Calculated properties

| Crystal | Symmetry | System | Method | Remark | Result |
|---|---|---|---|---|---|
| the aqueous equilibrium [Pd(C2H8N2)(H2O)2]²⁺ ⇌ [Pd(C2H8N2)(OH)(H2O)]⁺ + H⁺ | - | ligand, in any protonation state: ethylenediamine | PBE0-D3(BJ)/SMD//B3LYP-D4 with 12 explicit outer waters | the same calculation in ωB97M-V/SMD missed its lab check; the method's mean absolute error on like measurements is 2.2 log units; a structure keeps a stray imaginary mode | acid dissociation constant (pKa) at 25 °C 3.3 |
| monoclinic ZrO2(-111) hydroxylated to 4.5 bridging OH/nm² | - | reaction O-H* + Ta(NMe2)5 → O-Ta(NMe2)4* + HNMe2 (first ligand exchange), lateral cell size 1.33 nm² | r2SCAN+rVV10 | charges from the smooth valence density | net Bader charge of the reacting O at the TS -1.35 e; net Bader charge of the reacting H at the TS 0.61 e; net Bader charge of the reacting Ta at the TS 2.70 e; net Bader charge of the reacting N at the TS -1.26 e |
| bare Al(111) | - | N atom (bonded to 2 C and Hf; one of 2 alike) of intact adsorbed HfCp(NMe2)3, coverage 0.91 per nm² | r2SCAN ΔSCF on r2SCAN+rVV10 geometries | not checked against measurements; the hole is probably overscreened in this small cell; a charge-transfer final state, so the main line may lie higher | core-level N 1s binding-energy shift (relative to N bonded to 2 C and Hf in gaseous HfCp(NMe2)3, a mean over 3 such atoms, after adding the adsorbate-free surface's work function) 0.58 eV; final-state (screening) part of the N 1s shift (relative to N bonded to 2 C and Hf in gaseous HfCp(NMe2)3, a mean over 3 such atoms, after adding the adsorbate-free surface's work function) -1.17 eV |
| Al(CH3)2F* dissociation to Al(CH3)2* + F* at the (100) surface of rhodium | - | - | harmonic transition-state theory on RPBE//rev-vdW-DF2 | only an estimate, as no saddle converged; a reactant or product has no intact minimum | log10 of the reverse rate constant in s⁻¹ at 300 °C, per site at unit coverages 11.4 |
| splitting of CH2N(CH)CH2* into co-products CH2NCH2* and CH* on the (111) face of platinum | - | - | harmonic transition-state theory on rev-vdW-DF2 | this method missed its lab check on barriers | 200 °C forward rate constant, log10(k/s⁻¹) 6.0; 300 °C forward rate constant, log10(k/s⁻¹) 7.4; 400 °C forward rate constant, log10(k/s⁻¹) 8.3; log10 of the reverse rate constant in s⁻¹ at 300 °C, per site at unit coverages -0.1 |
| rhombohedral Bi2Se3 | - | interstitial chlorine (Cl_i) | DD-RSH-CAM | - | d_min(Cl–Se), q = +1 2.64 Å |
| bare Cu(110) surface | - | band of the symmetric Si-C stretch of CH3 bonded to Si (one mode per cell) at the reacting site after the step SiMe3(NMe2) → SiMe3* + NMe2*, A_cell = 1.1 nm² | rev-vdW-DF2 | not checked against measurements; the product may have lower forms | IIR per cell (E ⊥ surface) 6.5 km/mol |
| amorphous Ga-Zn oxide (Ga:Zn = 1:2) | - | O atom (neighbours Zn at 1.89 Å (which has 4 O), Zn at 2.02 Å (4 O), Zn at 2.07 Å (4 O), Zn at 2.16 Å (4 O)), defect-free, quenched sample 7, rearranged to a lower form, 1 eV broadening, energy scale calibrated to ZnO's measured peak | r2SCAN with half a core hole | such values missed their lab check; a learned potential made the glass | oxygen K-edge XAS onset (0.25 Mb cross-section threshold) 531.54 eV; E_centroid (O K-edge XAS, 528–548 eV) 538.69 eV; photon energy of the 1st of 4 absorption maxima at the oxygen K edge 534.0 eV; position of the 2nd of 4 oxygen K-edge absorption peaks 537.0 eV; E_peak (O K-edge absorption, peak 3 of 4) 541.4 eV; position of the 4th of 4 absorption peaks at the O K edge 545.1 eV |
| cyclo[C(CH3)CH2CH2CH2CH]* → cyclo[C(CH3)CH2CH2CHCH]* + H* on the Si-terminated ZrSi2(021) surface (axes c < a < b) | - | - | optB88-vdW//rev-vdW-DF2 | not checked against measurements | energy change of the surface reaction, each species adsorbed on its own -0.22 eV |
| Zr | P63/mmc | interstitial beryllium (Be_i) | r²SCAN | not checked against measurements | Be defect formation energy (reference: elemental bulk Be) 1.40 eV |
| ferroelectric LiTaO3 | - | silver on the tantalum site (Ag_Ta) | r²SCAN | - | d_min(Ag–O), q = -2 2.10 Å; displacement of Ag from the lattice site in charge state -2 0.04 Å; d_min(Ag–O), q = -3 2.10 Å; displacement of Ag from the lattice site in charge state -3 0.01 Å; d_min(Ag–O), q = -4 2.19 Å; displacement of Ag from the lattice site in charge state -4 0.19 Å |
| sapphire (Al2O3) | - | chlorine on the oxygen site complexed with silicon on the aluminum site (Cl_O–Si_Al), charge +1, spin 1/2, about C1 symmetry, nucleus: O with 1 Si at 1.72 Å and 3 Al at 1.89 to 2.15 Å, 1.72 Å from the atom with the most spin | HSE | this charge is never the stable one | ¹⁷O A_iso -66.8 MHz; uniaxial hyperfine constant b of the oxygen-17 nucleus (A∥ = a + 2b) -6.97 MHz; integrated spin magnetization in the atom's Voronoi volume 0.044 electrons; site-projected net spin of s character (PAW sphere) 0.007 electrons; spin-up minus spin-down p occupation in the atom's PAW sphere 0.029 electrons |
| C | Fd-3m | nitrogen at a substitutional site (N_C), spin-polarized, total moment 0 μB at charge state +1 and 1 μB at charge state 0 | HSE | such values missed their lab check | emission linewidth at 0 K for hole capture by the 0 charge state 0.56 eV |
| bare MgO(100) surface | - | O atom (bonded to C; O-C 1.15 Å) of intact adsorbed Mo(CO)6, θ = 0.71 nm⁻² | PBEsol ΔSCF on r2SCAN+rVV10 geometries | not checked against measurements; a bond of the surface opens | ΔEB(O 1s) vs. O bonded to C in gas-phase molybdenum hexacarbonyl -2.46 eV |
| thermal ScBr3–SiH3Cl ALD of ScSi onto a ScSi(010) slab terminated by both Sc and Si (axes c < a < b) | - | doses: 10 Pa for 2 s then 100 Pa for 10 s, with 5 s purges | a mean-field microkinetic model on rev-vdW-DF2 (worse than guessing on published processes) | this model missed its lab check; the model has no silicide that is richer in Si; some by-products' volatility is assumed; no growth of ScSi; that may be false, as this functional puts deposition too far uphill; growth may be false, as a reactant would probably just condense | net Sc gain per ALD cycle at a substrate temperature of 100 °C 0.00 atoms/nm²; net Sc gain per ALD cycle at a substrate temperature of 200 °C 0.00 atoms/nm²; net Sc gain per ALD cycle at a substrate temperature of 300 °C 0.00 atoms/nm² |
| β-ZrF4(100) with one added ZrF4 unit | - | ligand transfer F* + AlCl(CH3)2 → Cl* + AlF(CH3)2, which hands Cl to the added Zr atom (originally bonded to 6 F; already with 1 Cl in place of as many F), 1.54 nm² cell | r2SCAN+rVV10 | - | product-state length of the new Cl-Zr bond 2.34 Å |
| AlN | - | yttrium on the aluminum site complexed with zinc on the aluminum site (Y_Al–Zn_Al), charge 0, spin 1/2, about Cs symmetry, nucleus: N with 3 Al at 1.85 to 1.87 Å and 1 Zn at 1.97 Å, 3.08 Å from the atom with the most spin, mean of 2 alike | HSE | - | isotropic ¹⁴N hfcc 3.48 MHz; ¹⁴N anisotropic hyperfine constant b (A∥ = a + 2b) 3.72 MHz; ¹⁴N quadrupole coupling constant e²qQ/h 0.91 MHz; electric field gradient asymmetry parameter 0.37; integrated spin magnetization in the atom's Voronoi volume 0.069 electrons; site-projected net spin of s character (PAW sphere) 0.002 electrons |
| Ge4Se3S | P-1 | interstitial palladium (Pd_i), alloy with ordered site occupancies | DD-RSH-CAM | a lower state may be missing; a further charge may be stable; a charge may not be stable; this method missed its lab check | highest thermodynamically stable charge state 2 e |
| non-crystalline In-Ga oxide of metal composition In:Ga = 1:5 | - | O atom (bonded to 1 In and 2 Ga; 3.69 Å from the defect) at interstitial H (charge -1; as a hydroxyl; nearest metals Ga at 2.6 Å, In at 2.7 Å, Ga at 2.8 Å, Ga at 2.9 Å and Ga at 3.2 Å) | HSE06 on r2SCAN geometries | such values missed their lab check; a learned potential made the glass; metals trap two of the electrons, and in HSE06 such forms are almost never as stable as charge +1; includes a lasting rearrangement of the glass | oxygen-17 quadrupolar coupling C_Q 6.05 MHz |
| interstitial O near the a-HfO2/a-InGa3Zn2O8 interface | - | position 0.0 Å into a-HfO2 from interface 2, 2 O nearest neighbours at charge +2, 2 Hf + 1 In + 1 Zn nearest neighbours at charge -2 | HSE | one site in one model; includes a wider rearrangement of the stack; the defect moves or rebonds away from this site; not converged with the cell's size; this method missed its lab check | Fermi level above the amorphous InGa3Zn2O8 VBM at which charge states 0 and -2 have equal formation energy 1.77 eV; energy from the 0/-2 transition level up to the amorphous InGa3Zn2O8 CBM 1.09 eV; Fermi level above the amorphous HfO2 VBM at which charge states 0 and -2 have equal formation energy 1.70 eV; energy from the 0/-2 transition level up to the amorphous HfO2 CBM 3.85 eV |
| diamond-cubic Ge | Fd-3m | Pt on Ge's site, at the measured lattice, charge 0, atom: Ge with 1 Pt at 2.38 Å and 3 Ge at 2.43 to 2.44 Å, 2.4 Å from the defect | PBEsol ΔSCF on r2SCAN geometries | such values missed their lab check; the ground state's spin is unsure; one k-point can split like atoms by about 0.3 eV; less sure, as charge may have moved towards the hole | Ge 2p XPS chemical shift relative to the defect-free host -0.57 eV |
| dissociation of adsorbed Al(C2H5)3 into adsorbed Al(C2H5)2 and C2H5 on Al-terminated Al3Ta(110) with 5.0 preadsorbed I atoms per nm² | - | lateral cell area: 1.4 nm² | RPBE//rev-vdW-DF2 | the saddle has no imaginary mode on a rigid slab; any barrier to entering the layer is left out | apparent activation energy relative to the gas-phase reactant 1.03 eV |
| Zn interstitial at the a-SiO2/a-InGaZnO4 interface, structural model 2 | - | 0.7 Å from interface 1 in a-SiO2, bonded to 4 O for q = +2 and to 4 O for q = 0 | HSE | one site in one model; shallow levels aren't counted; includes a wider rearrangement of the stack | q(EF = E_VBM), a-InGaZnO4 2 e; thermodynamically stable charge state for EF at the a-InGaZnO4 CBM 0.00 e |
| interfacial P in a coherent heterostructure of Cu(111) and two h-BN layers | - | 1 solute per 0.66 nm², 1:1 surface unit cell match, twist angle 0°, BN strain 0.7% and 0.7% | r2SCAN+rVV10 | not checked against measurements; an idealized interface, with no sites tried inside the BN | free-surface segregation energy of a solute from a substitutional site in bulk Cu to the Cu fracture surface (negative if bound) -1.04 eV |
| Ru | P63/mmc | interstitial-substitutional C-S pair (S on the Ru site), 96-atom host supercell, defects separated by 3.68 Å, no host atom adjacent to both, 6 ruthenium atoms next to the carbon | r²SCAN | not checked against measurements; the interaction reaches far, so further shells and periodic images may matter | binding energy of the complex (positive if association is favoured) 0.224 eV |
| H interstitial in amorphous In-Ga-Zn-O (In:Ga:Zn = 1:3:2) | - | averaged over sites | DD-PBE0 + transition-state theory with r2SCAN prefactors | a learned potential made the glass; not checked against measurements | order of magnitude (log10) of the per-second rate at which the proton moves to another O by its lowest-barrier hop at 100 °C, charge state +1 4.0; order of magnitude (log10) of the per-second rate at which the proton moves to another O by its lowest-barrier hop at 250 °C, charge state +1 6.5 |
| a single Pd adatom at a B step (with a triangular microfacet) of Ag(111) | - | - | r2SCAN+rVV10 | - | adatom energy at the step bottom relative to the terrace -0.841 eV |
| β-Si3N4 (0001) facet functionalized with NH2 at 6.0/nm² and NH at 6.0/nm² | - | N atom (in Cl5H5HfN3Si2; bonded to H, Si and Hf) of the adsorbed product of the step Hf-N-H* + Si2Cl6 → Hf-N-Si(SiCl3)Cl2* + HCl (earlier: HfCl4 binds at N-H and loses Cl as HCl, then NH3 replaces the grafted group's Cl with NH2, releasing HCl (three times); SiCl3 = trichlorosilyl), θ = 0.67 nm⁻² | HSE06 ΔSCF on r2SCAN+rVV10 geometries | its lab check passed, but had no case like this; the product may have lower forms | N 1s BE (vs. E_vac of the adsorbate-free surface, one-point calibration to experiment) 400.19 eV; XPS chemical shift of N 1s from the substrate component -0.25 eV |
| gas-phase oxidative addition Rh(C2H4)2(acac) + GeH4 → RhH(C2H4)2(GeH3)(acac), acac = pentane-2,4-dionate | - | acac: acetylacetonate | transition-state theory with Eckart tunneling on PBE0-D3(BJ)//ωB97X-D3(BJ) | the same calculation in ωB97M-V missed its lab check on rates; may be far slower at low pressure | log10 k at 100 °C (high-pressure limit, k in cm³ molecule⁻¹ s⁻¹) -18.5; log10 k at 200 °C (high-pressure limit, k in cm³ molecule⁻¹ s⁻¹) -17.5; log10 k at 300 °C (high-pressure limit, k in cm³ molecule⁻¹ s⁻¹) -16.7; log10 k at 400 °C (high-pressure limit, k in cm³ molecule⁻¹ s⁻¹) -16.2 |
| aqueous cleavage of the Si-Si bond of SiH(OSiH3)(SiH3)-SiH3 (a cluster model of silicon's native oxide) by HF with H3O⁺ | - | direct mechanism with no adduct intermediate, 3 additional explicit waters, preformed etchant complex at 1 mol/L | ωB97M-V/C-PCM//B3LYP-D4 | this method missed its lab check | G_rel of the reactant complex (RC) at 25 °C, with the infinitely separated reactants set to zero 38.6 kJ mol⁻¹; Gibbs energy at 25 °C of the activated complex (forming Si···F, breaking Si···Si, transfer of 4 H) minus that of the isolated reactants 158.1 kJ mol⁻¹; relative free energy of the product complex (PC) at 25 °C, with the sum of the isolated reactants set to zero -85.6 kJ mol⁻¹ |
| aqueous acid attack by H3O⁺ on cluster-modeled MoO3 (MoO2(OH)-OMoO2OH) with hydrolytic Mo-O bond rupture | - | without additional explicit water molecules, etchant 1 mol L⁻¹, hydrolysis route | LC-ωPBE-D3(BJ)/SMD//B3LYP-D4 | this method missed its lab check; rough, as its top isn't a saddle; the metal has fewer neighbors than in many solids, so may react far more easily than its film; the metal may hold too few waters; with so few waters the barrier may be far off; ωB97M-V's barriers on metals are below measured ones; forms with a further bridge, which can be much lower, were left out | free energy of activation ΔG_act (25 °C, max. rise from reactants or any prior minimum) 43.0 kJ mol⁻¹; per-bond log10 TST rate (rate in s⁻¹) for 1 M etchant at T = 25 °C 5.3 |
| BiSbTe3 | P2/m | barium on the antimony site (Ba_Sb), alloy with ordered site occupancies | DD-RSH-CAM | - | d_min(Ba–Te), q = -1 3.33 Å; displacement of Ba from the lattice site in charge state -1 0.10 Å |